First-principles data

antiperovskite copper palladium nitride, p-type carriers | HSE06 with spin–orbit coupling | thermoelectric power at 900 K and a carrier density of 1e+18 cm⁻³ -18 uV/K | thermoelectric power at 900 K and a carrier density of 1e+19 cm⁻³ -15 uV/K | thermoelectric power at 900 K and a carrier density of 1e+20 cm⁻³ 10 uV/K | thermoelectric power at 900 K and a carrier density of 1e+21 cm⁻³ 49 uV/K
LaMg3Bi3 (R-3, #148), V_Mg defect | DFT-HSE06 (remark: further charges may be stable) | ε(0/-1) − Ev 0.01 eV | Ec − ε(0/-1) 1.03 eV | ε(-1/-2) − Ev 0.05 eV | Ec − ε(-1/-2) 1.00 eV
IrPtBi4 (P2/m, #10) | r²SCAN+rVV10 | iridium electric field gradient (Vzz) -10.8 ×10²¹ V/m² | asymmetry parameter of the electric field gradient at Ir 0.31 | absolute value of the nuclear quadrupole coupling constant of iridium 213 MHz | highest Ir NQR frequency 108 MHz | platinum electric field gradient (Vzz) -10.5 ×10²¹ V/m² | asymmetry parameter of the electric field gradient at Pt 0.43
In2Se3-tet/PbI2 heterobilayer | r²SCAN+rVV10 with HSE06 band edges | conduction band discontinuity ΔEc (positive if higher in In2Se3-tet) 0.340 eV